First-principles data

Q: What does GW (G0W0@PBE) give for PbFBr (P4/nmm)?
A: The computed electronic band gap is 4.01 eV.

Q: What does PET-OMat-S (machine-learned potential) give for TaMnZn (Ama2) (remark: without LO-TO splitting)?
A: The ω$_{max}$(Γ) is 364 cm-1.